We ran r²SCAN on Nb3Ru2Al7 in Fmmm (-1% biaxial strain in the (100) plane) and found that its density of states within about 0.4 eV of the Fermi level is 0.647 states/eV per atom, its energy relative to the unstrained cell is 3.402 meV/atom and its mean in-plane stress, positive in tension is -3.245 GPa.

We ran PET-OMat-S (machine-learned potential) on Ge2SeTe in R-3m and found that its volume is 25 Å³/atom.

When ZrW2Mo intermetallic in P2/m (at a pressure of 5 GPa) is calculated with GGA-PBEsol, the density of states within about 0.2 eV of the Fermi level is 0.750 states/eV per atom and the mean Fermi velocity is 5.148 10⁵ m/s.

We ran GGA-PBE on La5Sn3 in P63/mcm (remark: without LO-TO splitting) and found that its highest zone-center phonon is 131 cm-1.

We ran GGA-PBE on ordered Sn0.125Ge0.875 in Cm (shear strain of +2.25% between the [010] and [100] directions) and found that its density of states within about 0.2 eV of the Fermi level is 0.044 states/eV per atom, its energy relative to the unstrained cell is 1.310 meV/atom and its shear stress is 0.732 GPa.

When Cu (copper) is calculated with r²SCAN, the density is 9.187 g/cm³, the mean distance to the nearest neighbour is 2.533 Å, the lattice constant a is 3.582 Å and the shortest distance from Cu to another atom is 2.533 Å. When it is measured, the density is 8.96 g/cm³ (fc cubic, 293 K) and a = 3.61 Å (cubic).

We ran PBE+U on the cesium iron zirconium fluoride CsFeZrF7 in Cmcm and found that its lattice constant a is 6.636 Å, its lattice constant b is 11.54 Å and its lattice constant c is 8.432 Å.

When Co2PBi in P-6m2 is calculated with PET-OMat-S (machine-learned potential), the volume is 16 Å³/atom.

We ran GGA-PBE on HfMgSi2O7 in C2 (under uniaxial strain of +3% in the [010] direction) and found that its longest distance from Hf to its first shell of neighbours is 2.138 Å and its mean transverse strain is -0.936 %.

When ordered SnS0.5Te0.5 in Pm (under biaxial strain of +0.75% in the (010) plane) is calculated with GGA-PBEsol, the energy relative to the unstrained cell is 0.521 meV/atom and the mean in-plane stress, positive in tension is 0.438 GPa.

We ran SevenNet-l3i5 (machine-learned potential) on the magnesium cadmium zinc oxide MgCdZnO3 in P-3m1 (under biaxial strain of -1% in the (11-20) plane) and found that its energy relative to the unstrained cell is 1.724 meV/atom and its mean in-plane stress, positive in tension is -2.503 GPa.

When defect chalcopyrite zinc gallium sulfide (+2% (001) biaxial strain, out-of-plane dimension fixed) is calculated with r²SCAN, the hole mass (harmonic mean over directions) is 0.512 m_e, the energy relative to the unstrained cell is 4.957 meV/atom and the mean in-plane stress, positive in tension is 2.010 GPa.

When PbSi3C4 in Amm2 (ordered, space group Imm2) is calculated with PBE+D3(BJ) (remark: doubtful: it includes the strain energy of another functional's geometry), the formation energy is 0.3 eV/atom.

When Ge2Ga2Te5 in P-3m1 (+1.6% biaxial strain in the (0001) plane) is calculated with LDA (remark: doubtful), the density of states within about 0.2 eV of the Fermi level is 0.402 states/eV per atom.

When HfZrO4 in Cmmm is calculated with LDA, the formation energy is -3.9 eV/atom.

We ran rigid-ion Morse (force field) on Ba2TiO4 (dibarium titanate) in I4/mmm and found that its elastic constant C44 is 30.86 GPa.